First-principles data

[HSE03] Au2 In1 Zr3 (space group No. 123): N(E) within ~0.4 eV of E_F = 0.783 states/eV per atom
[HSE12s] Ge1 Mn3 Ta2 (space group No. 166): N(E) within ~0.4 eV of E_F = 0.658 states/eV per atom, spin polarization near E_F = 14.76 %, largest on-site spin moment = 3.931 μ_B
[DFT (PBEsol)] Pd3 Te4 (space group No. 227), S_{Te} center, S doping level: 12.5%: N(E) within ~0.4 eV of E_F = 0.555 states/eV per atom
[HSE06+D3(BJ)] Hf3 S4 Te2 (space group No. 12) (remark: doubtful: the average over energy may be far from the value at the Fermi level itself, and can even change the other way): N(E) within ~0.4 eV of E_F = 0.082 states/eV per atom
[hybrid DFT (HSE06)] Ir2 Ta1 Ti1 (space group No. 123): N(E) within ~0.4 eV of E_F = 0.249 states/eV per atom
[HISS] La2Ir2O7 (space group Fd-3m), F substituting for O (next to 4 La), 1 in 28: N(E) within ~0.4 eV of E_F = 0.195 states/eV per atom
[hybrid DFT (HSE06)] Ge1 Pd5 Ru1 Si2 (space group No. 38), Va_{Pd}^× center (site 1 of 3), supercell of 36 atoms: N(E) within ~0.4 eV of E_F = 0.336 states/eV per atom
[DFT (r2SCAN)] In3 Mg2 Rh1 (space group No. 51), O_{i}^× center, supercell of 24 atoms: N(E) within ~0.4 eV of E_F = 0.346 states/eV per atom